DFT results

P4/mmm FeNi(101)/P6_3/mmc CrSb(0001) stack; r2SCAN+rVV10; work of separation: 2.69 J/m²; shortest distance across: 2.27 Å; contact potential: 1.60 eV
I-42d CuGaSe2(110) on F-43m SiC(110); r2SCAN+rVV10; work of separation: 1.56 J/m²; shortest distance across: 1.96 Å; interface dipole: -0.447 eV
InAlP2(110)–Pb interface; r2SCAN with HSE06 band edges (remark: this method failed a lab check: a barrier's change between two contacts on one III–V crystal; this method failed a lab check: a barrier's change between two nitrides or other such compounds on Si or Ge); electron barrier: 1.29 eV; hole barrier: 0.947 eV
R-3m TlBiS2(01-12)/Fd-3m Si(110) stack, lattice match 2; r2SCAN+rVV10; work of separation: 1.29 J/m²; shortest distance across: 2.16 Å; interface dipole: -0.326 eV
P4/mmm MnIr(110)/R-3m RbNdO2(10-14) stack; r2SCAN+rVV10 with HSE06 band edges (remark: this method failed a lab check: a barrier's change between two metals on one substrate; 4f levels left out); electron barrier: 1.87 eV; hole barrier: 2.92 eV
P2_1/c Bi2O3(010)/P6_3/mmc WSe2(0001) stack; r2SCAN+rVV10; work of separation: 0.277 J/m²; shortest distance across: 3.21 Å; interface dipole: -0.146 eV
Pmmn Ag3Sn(001) on Cmc21 WP2(021); r2SCAN+rVV10; work of separation: 1.36 J/m²; shortest distance across: 2.43 Å; contact potential: -0.847 eV
R3m BaTiO3(11-20) on Pnma CaZrO3(001); r2SCAN+rVV10 with HSE06 band edges; valence offset (film less substrate): 0.0901 eV; conduction offset (film less substrate): -1.88 eV
Pm-3m TiRu(111)/Pnma BiF3(100) stack; r2SCAN+rVV10 with HSE06 band edges (remark: this method failed a lab check: a barrier's change between two metals on one substrate); hole barrier: 3.56 eV
P4_2/nmc ZrO2(100)/Cmc2_1 Gd3GaO6(110) stack; r2SCAN+rVV10; work of separation: 1.98 J/m²; shortest distance across: 2.11 Å; interface dipole: 0.881 eV
Cc Cu2GeSe3(010)/Pnma YScO3(100) stack; r2SCAN+rVV10; work of separation: 1.14 J/m²; shortest distance across: 1.84 Å; interface dipole: 1.58 eV
P42/nmc ZrO2(100) on I-42d CuBS2(101), fit 2; r2SCAN+rVV10 with HSE06 band edges; valence offset (film less substrate): -3.23 eV; conduction offset (film less substrate): -0.270 eV
P-3m1 La2O3(01-11) covered by I4/mmm Sm2O2Te(101); r2SCAN+rVV10 with HSE06 band edges (remark: 4f levels left out); valence offset (film less substrate): 2.45 eV; conduction offset (film less substrate): -0.802 eV
P-6m2 NbN(10-10)/Pm-3m RuAl(100) stack, lattice match 2; r2SCAN+rVV10; work of separation: 4.78 J/m²; shortest distance across: 2.15 Å; contact potential: 1.18 eV
Fd-3m ScNi2(100)/I4/mcm V5Si3(100) stack; r2SCAN+rVV10; work of separation: 4.59 J/m²; shortest distance across: 2.25 Å; contact potential: -1.07 eV
Ge dissolved in Ni at 600 K; DFT-r2SCAN; free energy of segregation to grain boundaries: -0.376 eV; segregation energy at the deepest site: -0.467 eV; volume added per dissolved atom: 2.22 Å³
P-3m1 HfS2(0001) covered by Pn-3m SiC2N4(111); r2SCAN+rVV10 with HSE06 band edges; valence offset (film less substrate): -0.743 eV; conduction offset (film less substrate): 2.97 eV
F-43m CdS(110)/I-42d CdSiAs2(101) stack; r2SCAN+rVV10; work of separation: 0.712 J/m²; shortest distance across: 2.26 Å; interface dipole: 0.431 eV
Fm-3m CeO2(110)/I-42d CuInS2(110) stack; r2SCAN+rVV10; work of separation: 1.32 J/m²; shortest distance across: 1.95 Å; interface dipole: -1.74 eV
Hf4N3 (#160); DFT-r2SCAN; volume: 13.2 Å³/atom
La8Ir5Ag (#82); DFT-r2SCAN; mass that the first step takes up as Mg: 1.7 %
Fm-3m HfC(100)/Amm2 BaTiO3(100) stack; r2SCAN+rVV10; shortest distance across: 2.03 Å; interface dipole: -0.114 eV
Fm-3m Ca(110)/P6_222 CrSi2(10-10) stack; r2SCAN+rVV10; shortest distance across: 2.55 Å
Ag2InGaS4 (I-4); DFT-r2SCAN; electronic permittivity by r2SCAN: 6.39
Fm-3m Ag(110) on Pmn21 Cu2CdSiS4(010); r2SCAN+rVV10; shortest distance across: 2.57 Å; interface dipole: -0.379 eV
PtSeTe on WTeS; r2SCAN+rVV10 with HSE06 band edges (remark: this method failed a lab check: barrier for holes); hole barrier from the lower sheet into the upper: -1.08 eV
P-3m1 Ge2Sb2Te5(0001)/R-3m KPrS2(0001) stack; r2SCAN+rVV10; work of separation: 0.231 J/m²; shortest distance across: 3.65 Å; interface dipole: 1.53 eV
P-6m2 WC(10-10) on Pnma LaYO3(100); r2SCAN+rVV10; shortest distance across: 1.44 Å; interface dipole: 2.34 eV
MgNi4Ga3 (#166); DFT-r2SCAN; shear modulus: 56 GPa; Young's modulus: 150 GPa
Fm-3m Ag(111) on I222 Ag2BaSnSe4(001); r2SCAN+rVV10 with HSE06 band edges (remark: this method failed a lab check: a barrier's change between two metals on one substrate); electron barrier: 0.595 eV; hole barrier: 0.277 eV
P21/c Ca3WO6(010) on P31c Si3N4(10-10); r2SCAN+rVV10; work of separation: 3.42 J/m²; shortest distance across: 1.63 Å; interface dipole: -3.26 eV
Pa-3 MgSe2(100)/Pm-3m BaSnO3(100) stack; r2SCAN+rVV10; work of separation: 1.02 J/m²; shortest distance across: 2.05 Å; interface dipole: 0.756 eV